First-principles data

[r2SCAN+D4] LaAgO2 (space group P6_3/mmc) (remark: without LO-TO splitting): top zone-centre optical mode = 453 1/cm
[MACE-MPA-0+D3(BJ) (machine-learned potential)] Pt2HfO6 (space group P-31m) (remark: without LO-TO splitting): top zone-centre optical mode = 727 1/cm
[rSCAN] half-Heusler BiRhHf: E_f = -0.7 eV per atom
[DFT (r2SCAN)] AuCuDy2 (space group Fm-3m): V/N = 22 A^3/atom
[DFT-PBEsol] ordered Mg0.25Hg0.75S (space group I-42m): E_f = -0.5 eV per atom
[DFT-PBEsol] AgSbS (space group C2/m), at 6 gigapascals (remark: without LO-TO splitting): top zone-centre optical mode = 271 1/cm
[evGW0@PBEsol] Ga2S2Te (space group I4_1md): calculated bandgap energy = 3.5 eV
[DFT (r2SCAN)] Al6P5As (space group P-4m2), ε_[001] = +1.6%, uniaxial: length of lattice vector a = 3.875 Å, c-axis length = 16.77 Å, mass density = 2.583 g/cc, ⟨dNN⟩ = 2.384 Å, shortest As nearest-neighbour distance = 2.436 Å, maximum distance from As to its first-shell neighbors = 2.436 Å